formula; space group; functional; result
AgAlGeSe4; I-4; r2SCAN with spin–orbit coupling; "VB spin splitting 24 meV; spin-orbit-induced spin splitting in the conduction band 2 meV; conduction-band spin-splitting constant α 0.08 eV Å"
Rb4H4Te2O10·10H2O; P-1; r2SCAN with spin–orbit coupling; "VB spin splitting 0.00 meV; linear-in-k valence-band spin-splitting parameter 0.00 eV Å; spin-orbit-induced spin splitting in the conduction band 0.00 meV; conduction-band spin-splitting constant α 0.00 eV Å"
triclinic C28H24N2O4S4; P-1; r2SCAN with spin–orbit coupling; "VB spin splitting 0.00 meV; linear-in-k valence-band spin-splitting parameter 0.00 eV Å; spin-orbit-induced spin splitting in the conduction band 0.00 meV; conduction-band spin-splitting constant α 0.00 eV Å"
ZnAlF5; C2/c; r2SCAN with spin–orbit coupling; "VB spin splitting 0.00 meV; linear-in-k valence-band spin-splitting parameter 0.00 eV Å; spin-orbit-induced spin splitting in the conduction band 0.00 meV; conduction-band spin-splitting constant α 0.00 eV Å"
C2H6Ag2N12; C2/c; r2SCAN with spin–orbit coupling; "VB spin splitting 0.00 meV; linear-in-k valence-band spin-splitting parameter 0.00 eV Å; spin-orbit-induced spin splitting in the conduction band 0.00 meV; conduction-band spin-splitting constant α 0.00 eV Å"
orthorhombic Fr2PdS2; Immm; r2SCAN with spin–orbit coupling; "VB spin splitting 0.00 meV; linear-in-k valence-band spin-splitting parameter 0.00 eV Å; spin-orbit-induced spin splitting in the conduction band 0.00 meV; conduction-band spin-splitting constant α 0.00 eV Å"
triclinic C24H20N4O4; P-1; r2SCAN with spin–orbit coupling; "VB spin splitting 0.00 meV; linear-in-k valence-band spin-splitting parameter 0.00 eV Å; spin-orbit-induced spin splitting in the conduction band 0.00 meV; conduction-band spin-splitting constant α 0.00 eV Å"
tetragonal Ac2HfN2Se2; I4/mmm; r2SCAN with spin–orbit coupling; "VB spin splitting 0.00 meV; linear-in-k valence-band spin-splitting parameter 0.00 eV Å; spin-orbit-induced spin splitting in the conduction band 0.00 meV; conduction-band spin-splitting constant α 0.00 eV Å"
monoclinic ZnMoO4·H2O; C2/c; r2SCAN with spin–orbit coupling; "VB spin splitting 0.00 meV; linear-in-k valence-band spin-splitting parameter 0.00 eV Å; spin-orbit-induced spin splitting in the conduction band 0.00 meV; conduction-band spin-splitting constant α 0.00 eV Å"
MgNiF6; R-3m; r2SCAN with spin–orbit coupling; "VB spin splitting 0.00 meV; linear-in-k valence-band spin-splitting parameter 0.00 eV Å; spin-orbit-induced spin splitting in the conduction band 0.00 meV; conduction-band spin-splitting constant α 0.00 eV Å"
orthorhombic NH4CH2NS2; Pca2_1; r2SCAN with spin–orbit coupling; "VB spin splitting 10 meV; spin-orbit-induced spin splitting in the conduction band 0.00 meV"
triclinic C20H36Sn2; P-1; r2SCAN with spin–orbit coupling; "VB spin splitting 0.00 meV; linear-in-k valence-band spin-splitting parameter 0.00 eV Å; spin-orbit-induced spin splitting in the conduction band 0.00 meV; conduction-band spin-splitting constant α 0.00 eV Å"
monoclinic Na4BiH; C2/m; r2SCAN with spin–orbit coupling; "VB spin splitting 0.00 meV; linear-in-k valence-band spin-splitting parameter 0.00 eV Å; spin-orbit-induced spin splitting in the conduction band 0.00 meV; conduction-band spin-splitting constant α 0.00 eV Å"
monoclinic BaAu2(SO4)4; C2/m; r2SCAN with spin–orbit coupling; "VB spin splitting 0.00 meV; linear-in-k valence-band spin-splitting parameter 0.00 eV Å; spin-orbit-induced spin splitting in the conduction band 0.00 meV; conduction-band spin-splitting constant α 0.00 eV Å"
triclinic C9H15N3O; P-1; r2SCAN with spin–orbit coupling; "VB spin splitting 0.00 meV; linear-in-k valence-band spin-splitting parameter 0.00 eV Å; spin-orbit-induced spin splitting in the conduction band 0.00 meV; conduction-band spin-splitting constant α 0.00 eV Å"
monoclinic La3AuO6; P2/m; r2SCAN with spin–orbit coupling; "VB spin splitting 0.00 meV; linear-in-k valence-band spin-splitting parameter 0.00 eV Å; spin-orbit-induced spin splitting in the conduction band 0.00 meV; conduction-band spin-splitting constant α 0.00 eV Å"
trigonal HgHfS2; P3m1; r2SCAN with spin–orbit coupling; "VB spin splitting 1 meV; spin-orbit-induced spin splitting in the conduction band 0.00 meV; conduction-band spin-splitting constant α 0.08 eV Å"
rhombohedral Na3Sc3TeS8; R-3m; r2SCAN with spin–orbit coupling; "VB spin splitting 0.00 meV; linear-in-k valence-band spin-splitting parameter 0.00 eV Å; spin-orbit-induced spin splitting in the conduction band 0.00 meV; conduction-band spin-splitting constant α 0.00 eV Å"
monoclinic C6H8AgN3O2; P2_1; r2SCAN with spin–orbit coupling; "VB spin splitting 0.00 meV; spin-orbit-induced spin splitting in the conduction band 7 meV"
C8H4CaO4; P21/c; r2SCAN with spin–orbit coupling; "VB spin splitting 0.00 meV; linear-in-k valence-band spin-splitting parameter 0.00 eV Å; spin-orbit-induced spin splitting in the conduction band 0.00 meV; conduction-band spin-splitting constant α 0.00 eV Å"
orthorhombic RbCaAlTe3; Cmcm; r2SCAN with spin–orbit coupling; "VB spin splitting 0.00 meV; linear-in-k valence-band spin-splitting parameter 0.00 eV Å; spin-orbit-induced spin splitting in the conduction band 0.00 meV; conduction-band spin-splitting constant α 0.00 eV Å"
monoclinic Cs2SrSn2Se4; C2/m; r2SCAN with spin–orbit coupling; "VB spin splitting 0.00 meV; linear-in-k valence-band spin-splitting parameter 0.00 eV Å; spin-orbit-induced spin splitting in the conduction band 0.00 meV; conduction-band spin-splitting constant α 0.00 eV Å"
monoclinic Rb2PbCd2Se4; C2/m; r2SCAN with spin–orbit coupling; "VB spin splitting 0.00 meV; linear-in-k valence-band spin-splitting parameter 0.00 eV Å; spin-orbit-induced spin splitting in the conduction band 0.00 meV; conduction-band spin-splitting constant α 0.00 eV Å"
orthorhombic P; Amm2; r2SCAN with spin–orbit coupling; "VB spin splitting 0.00 meV; spin-orbit-induced spin splitting in the conduction band 0.00 meV"
monoclinic Zn2GeBr6; C2/c; r2SCAN with spin–orbit coupling; "VB spin splitting 0.00 meV; linear-in-k valence-band spin-splitting parameter 0.00 eV Å; spin-orbit-induced spin splitting in the conduction band 0.00 meV; conduction-band spin-splitting constant α 0.00 eV Å"
monoclinic KLiSiAs2; C2/m; r2SCAN with spin–orbit coupling; "VB spin splitting 0.00 meV; linear-in-k valence-band spin-splitting parameter 0.00 eV Å; spin-orbit-induced spin splitting in the conduction band 0.00 meV; conduction-band spin-splitting constant α 0.00 eV Å"
cubic Sr2Si; Fm-3m; r2SCAN with spin–orbit coupling; "VB spin splitting 0.00 meV; linear-in-k valence-band spin-splitting parameter 0.00 eV Å; spin-orbit-induced spin splitting in the conduction band 0.00 meV; conduction-band spin-splitting constant α 0.00 eV Å"
Ga(IO3)3; P63; r2SCAN with spin–orbit coupling; "VB spin splitting 2 meV; spin-orbit-induced spin splitting in the conduction band 8 meV; conduction-band spin-splitting constant α 0.17 eV Å"
Sr2CaAs2; Ibam; r2SCAN with spin–orbit coupling; "VB spin splitting 0.00 meV; linear-in-k valence-band spin-splitting parameter 0.00 eV Å; spin-orbit-induced spin splitting in the conduction band 0.00 meV; conduction-band spin-splitting constant α 0.00 eV Å"
skutterudite Sn3Ir2S3; R-3; r2SCAN with spin–orbit coupling; "VB spin splitting 0.00 meV; linear-in-k valence-band spin-splitting parameter 0.00 eV Å; spin-orbit-induced spin splitting in the conduction band 0.00 meV; conduction-band spin-splitting constant α 0.00 eV Å"
monoclinic C5H9Br3O2; P2_1/m; r2SCAN with spin–orbit coupling; "VB spin splitting 0.00 meV; linear-in-k valence-band spin-splitting parameter 0.00 eV Å; spin-orbit-induced spin splitting in the conduction band 0.00 meV; conduction-band spin-splitting constant α 0.00 eV Å"
tetragonal ordered Sn0.5Ge0.5Se2; P-42c; r2SCAN with spin–orbit coupling; "VB spin splitting 15 meV; linear-in-k valence-band spin-splitting parameter 0.32 eV Å; spin-orbit-induced spin splitting in the conduction band 0.00 meV"